Simulation summary

When an O vacancy with added 2 H near the interface of amorphous HfO2 on monolayer WSe2 (at a depth of 2.0 Å in amorphous HfO2 from interface 1) is calculated with HISS (remark: one site in one model; one charge is only metastable; the same calculation in HSE06 missed its lab check), the (+2/+1) charge transition level above the VBM of monolayer WSe2 is 2.64 eV and the (+1/0) charge transition level above the VBM of monolayer WSe2 is -0.23 eV.